First-principles data

- low-cristobalite SiO₂(101) (single-silanol coverage: 4.9 nm⁻²), band of the symmetric Ge-O stretch of OH bonded to Ge (one mode per cell) at the reacting site before the step Ge-O-H* + HfCl4 → Ge-O-HfCl3* + HCl (earlier: GeCl4 binds at O-H and loses Cl as HCl, then H2O replaces the grafted group's Cl with OH, releasing HCl (three times)), 1.6 nm² surface cell: DFT-PBEsol (remark: not checked against measurements; less sure, as it couples to atoms that were held; rough, from few k-points) in-plane IR intensity per cell (x + y) 13 km/mol